First-principles data

formula	symmetry	system	method	result
CuGaF$_{4}$	P$\bar{4}$3m	at p = 4 GPa	r²SCAN	density of states within about 0.2 eV of the Fermi level 1.226 states/eV per atom
LuScSi	I4/mmm	biaxially strained by -3% in the (001) plane, cell otherwise fixed	rMS-RPBEl	density of states within about 0.2 eV of the Fermi level 1.076 states/eV per atom; energy relative to the unstrained cell 27.81 meV/atom; mean in-plane stress, positive in tension -5.790 GPa
Sr2ZrTaO6	Fm-3m	on the lattice of Ba2ZrTaO6	v2-sregTM	density of states within about 0.2 eV of the Fermi level 0.211 states/eV per atom
AuCu$_{2}$Al	P4/mmm	-	HSE	density of states within about 0.2 eV of the Fermi level 0.236 states/eV per atom; mean Fermi velocity 13.12 10⁵ m/s
NiAg$_{6}$	R$\bar{3}$m	-	LDA	density of states within about 0.2 eV of the Fermi level 0.391 states/eV per atom
TaRuN	P4/nmm	-	r²SCAN+rVV10	density of states within about 0.2 eV of the Fermi level 0.578 states/eV per atom
SnAsTe$_{3}$	P2$_{1}$/m	-	HSE	density of states within about 0.2 eV of the Fermi level 0.354 states/eV per atom
Au$_{6}$CdBi	Pmm2	-	HSE	density of states within about 0.2 eV of the Fermi level 0.213 states/eV per atom